DFT results

Si_Ti in an amorphous-HfO₂ stack with TiN(001) electrodes on both sides, interface 1, electrode-side interfacial plane, coordination 5 N + 1 O, 8.6×10^13 cm^-2 by r2SCAN meta-GGA (remark: one site in one model) -> nearest-neighbor distance of the Si atom, to O 1.700 Å, net Bader charge of the Si atom 3.09 e